Calculated properties

| crystal | system | functional | remark | non-dissociative adsorption energy (negative if bound) [eV] |
|---|---|---|---|---|
| bare Mo(110) | tricarbonyl(trimethylenemethane)ruthenium adsorbed on a full inhibitor layer of 3-hexyne (bound by hexyne → C6H9* + ½ H2; 3.3 per nm²), less one molecule per cell,, 1.54 nm² cell | optB88-vdW//r2SCAN+rVV10 | not checked against measurements | -1.24 |